Relaxed structures from a DFT study of Mn at the coincidence interface of Ru(0001) with bcc Ta(110)

They can include metastable forms and reference structures, such as a clean host or a free molecule. Learned potentials proposed many of the starting structures, and made any amorphous part.

A slab (MnRu84Ta40, net moment 3.8 μB), relaxed in r2SCAN with the first 22 atoms held:
125
Lattice="-4.0563 7.0257 0 -6.7605 -7.0257 0 0 0 34.99" pbc="T T F"
Ta -5.84 -5.061 13.443
Ta -4.488 1.965 13.443
Ta -6.482 -2.196 13.49
Ta -9.472 -0.865 13.47
Ta -4.063 -0.865 13.47
Ta -7.08 0.648 13.472
Ta -1.671 0.648 13.472
Ta -7.491 3.42 13.483
Ta -2.083 3.42 13.483
Ta -5.131 4.83 13.49
Ru -6.695 -4.581 15.737
Ru -5.344 2.445 15.737
Ru -5.197 -2.349 15.753
Ru -7.977 -2.241 15.77
Ru -2.569 -2.241 15.77
Ru -6.494 -0.021 15.8
Ru -1.085 -0.021 15.8
Ru -9.255 0.135 15.776
Ru -3.846 0.135 15.776
Ru -7.994 2.344 15.776
Ru -2.585 2.344 15.776
Ru -3.846 4.677 15.753
Ta -7.411 -4.319 6.499
Ta -4.973 -2.915 6.499
Ta -7.948 -1.505 6.504
Ta -2.54 -1.505 6.504
Ta -5.511 -0.104 6.498
Ta -0.103 -0.104 6.498
Ta -8.49 1.303 6.502
Ta -3.081 1.303 6.502
Ta -6.059 2.707 6.499
Ta -3.621 4.111 6.499
Ta -5.918 -5.018 8.765
Ta -3.484 -3.614 8.759
Ta -6.462 -2.211 8.764
Ta -9.44 -0.806 8.764
Ta -4.031 -0.806 8.764
Ta -7.001 0.597 8.765
Ta -1.593 0.597 8.764
Ta -4.566 2.008 8.765
Ta -2.132 3.412 8.759
Ta -5.11 4.815 8.764
Ta -7.392 -4.325 11.09
Ta -4.983 -2.902 11.107
Ta -7.943 -1.519 11.108
Ta -2.534 -1.519 11.108
Ta -5.527 -0.098 11.108
Ta -0.119 -0.098 11.108
Ta -8.488 1.304 11.11
Ta -3.08 1.304 11.11
Ta -6.04 2.7 11.09
Ta -3.631 4.124 11.107
Ru -6.586 -6.182 17.917
Ru -5.257 -3.866 17.905
Ru -7.969 -3.842 17.913
Ru -9.303 -1.495 17.91
Ru -6.585 -1.531 17.913
Ru -3.895 -1.496 17.911
Ru -7.917 0.821 17.934
Ru -5.234 0.844 17.916
Ru -2.508 0.821 17.934
Ru -6.617 3.184 17.914
Ru -3.905 3.16 17.905
Ru -5.233 5.496 17.916
Ru -6.601 -4.624 20.021
Ru -7.949 -2.289 20.019
Ru -5.237 -2.296 20.017
Ru -2.541 -2.29 20.017
Ru -6.585 0.045 20.028
Ru -1.177 0.044 20.026
Ru -9.294 0.053 20.021
Ru -3.886 0.053 20.022
Ru -7.949 2.393 20.02
Ru -5.25 2.401 20.021
Ru -2.542 2.392 20.02
Ru -3.885 4.729 20.016
Ru -6.592 -6.193 22.153
Ru -7.946 -3.852 22.162
Ru -5.244 -3.85 22.162
Ru -9.297 -1.508 22.158
Ru -6.592 -1.511 22.158
Ru -3.892 -1.509 22.159
Ru -7.944 0.829 22.158
Ru -5.241 0.832 22.157
Ru -2.537 0.831 22.155
Ru -6.595 3.173 22.162
Ru -3.89 3.175 22.16
Ru -5.24 5.515 22.153
Ru -6.595 -4.633 24.301
Ru -7.945 -2.29 24.314
Ru -5.242 -2.289 24.313
Ru -2.535 -2.29 24.304
Ru -9.298 0.052 24.3
Ru -6.594 0.052 24.313
Ru -3.888 0.052 24.301
Ru -1.185 0.053 24.302
Ru -7.945 2.395 24.305
Ru -5.241 2.396 24.306
Ru -2.538 2.393 24.304
Ru -3.89 4.736 24.304
Ru -6.598 -6.195 26.448
Ru -7.944 -3.863 26.432
Ru -5.245 -3.858 26.428
Ru -9.304 -1.5 26.431
Ru -3.884 -1.503 26.43
Ru -7.953 0.834 26.43
Ru -5.233 0.835 26.428
Ru -2.535 0.832 26.446
Ru -6.595 3.175 26.436
Ru -3.888 3.178 26.439
Ru -5.24 5.518 26.442
Ru -6.594 -1.509 26.451
Ru -6.593 -4.633 28.491
Ru -7.996 -2.319 28.501
Ru -5.197 -2.312 28.501
Ru -2.548 -2.291 28.483
Ru -3.891 0.049 28.491
Ru -1.189 0.047 28.49
Ru -9.301 0.053 28.493
Ru -6.59 0.102 28.5
Ru -7.943 2.396 28.482
Ru -5.247 2.391 28.478
Ru -2.536 2.399 28.486
Ru -3.877 4.743 28.487
Mn -6.599 -1.511 30.48

A slab (MnRu84Ta40, net moment 4.1 μB), relaxed in r2SCAN with the first 22 atoms held:
125
Lattice="-4.0563 7.0257 0 -6.7605 -7.0257 0 0 0 34.99" pbc="T T F"
Ta -5.84 -5.061 13.443
Ta -4.488 1.965 13.443
Ta -6.482 -2.196 13.49
Ta -9.472 -0.865 13.47
Ta -4.063 -0.865 13.47
Ta -7.08 0.648 13.472
Ta -1.671 0.648 13.472
Ta -7.491 3.42 13.483
Ta -2.083 3.42 13.483
Ta -5.131 4.83 13.49
Ru -6.695 -4.581 15.737
Ru -5.344 2.445 15.737
Ru -5.197 -2.349 15.753
Ru -7.977 -2.241 15.77
Ru -2.569 -2.241 15.77
Ru -6.494 -0.021 15.8
Ru -1.085 -0.021 15.8
Ru -9.255 0.135 15.776
Ru -3.846 0.135 15.776
Ru -7.994 2.344 15.776
Ru -2.585 2.344 15.776
Ru -3.846 4.677 15.753
Ta -7.412 -4.319 6.499
Ta -4.973 -2.915 6.499
Ta -7.949 -1.506 6.504
Ta -2.54 -1.506 6.504
Ta -5.511 -0.104 6.498
Ta -0.103 -0.104 6.498
Ta -8.49 1.303 6.502
Ta -3.082 1.303 6.502
Ta -6.059 2.706 6.499
Ta -3.621 4.111 6.499
Ta -5.918 -5.018 8.765
Ta -3.484 -3.614 8.759
Ta -6.462 -2.211 8.764
Ta -9.44 -0.806 8.764
Ta -4.031 -0.806 8.764
Ta -7.001 0.597 8.765
Ta -1.593 0.597 8.765
Ta -4.566 2.008 8.765
Ta -2.132 3.412 8.759
Ta -5.11 4.815 8.764
Ta -7.392 -4.326 11.09
Ta -4.983 -2.902 11.107
Ta -7.942 -1.519 11.108
Ta -2.534 -1.519 11.108
Ta -5.527 -0.098 11.108
Ta -0.119 -0.098 11.108
Ta -8.488 1.304 11.11
Ta -3.08 1.304 11.11
Ta -6.04 2.7 11.09
Ta -3.631 4.124 11.107
Ru -6.587 -6.182 17.916
Ru -5.257 -3.866 17.905
Ru -7.969 -3.842 17.914
Ru -9.303 -1.496 17.911
Ru -6.585 -1.531 17.916
Ru -3.895 -1.496 17.911
Ru -7.917 0.821 17.933
Ru -5.234 0.844 17.916
Ru -2.509 0.821 17.934
Ru -6.617 3.184 17.913
Ru -3.905 3.16 17.904
Ru -5.234 5.495 17.916
Ru -6.602 -4.625 20.021
Ru -7.949 -2.289 20.016
Ru -5.236 -2.296 20.015
Ru -2.54 -2.289 20.018
Ru -6.585 0.045 20.027
Ru -1.177 0.044 20.027
Ru -9.295 0.052 20.022
Ru -3.885 0.052 20.022
Ru -7.949 2.392 20.02
Ru -5.25 2.401 20.022
Ru -2.541 2.392 20.02
Ru -3.885 4.73 20.016
Ru -6.591 -6.193 22.155
Ru -7.947 -3.854 22.16
Ru -5.241 -3.852 22.158
Ru -9.299 -1.509 22.157
Ru -6.592 -1.51 22.153
Ru -3.892 -1.509 22.159
Ru -7.943 0.832 22.158
Ru -5.241 0.834 22.158
Ru -2.537 0.831 22.157
Ru -6.594 3.171 22.164
Ru -3.891 3.174 22.158
Ru -5.24 5.514 22.157
Ru -6.595 -4.634 24.303
Ru -7.948 -2.29 24.301
Ru -5.238 -2.287 24.302
Ru -2.537 -2.289 24.308
Ru -9.297 0.051 24.307
Ru -6.594 0.051 24.312
Ru -3.888 0.051 24.308
Ru -1.185 0.052 24.307
Ru -7.945 2.395 24.311
Ru -5.242 2.394 24.312
Ru -2.535 2.393 24.302
Ru -3.889 4.739 24.304
Ru -6.594 -6.192 26.442
Ru -7.948 -3.855 26.444
Ru -5.251 -3.848 26.42
Ru -9.297 -1.507 26.445
Ru -6.595 -1.52 26.424
Ru -3.888 -1.508 26.444
Ru -7.948 0.832 26.435
Ru -5.24 0.832 26.434
Ru -2.536 0.834 26.444
Ru -6.594 3.177 26.437
Ru -3.879 3.181 26.419
Ru -5.243 5.516 26.444
Ru -6.591 -4.635 28.485
Ru -7.945 -2.286 28.483
Ru -5.24 -2.287 28.48
Ru -2.539 -2.294 28.496
Ru -6.598 0.016 28.498
Ru -9.294 0.056 28.495
Ru -3.892 0.053 28.495
Ru -1.187 0.051 28.485
Ru -7.979 2.409 28.499
Ru -5.206 2.415 28.497
Ru -2.544 2.389 28.485
Ru -3.892 4.738 28.483
Mn -6.587 1.625 30.527
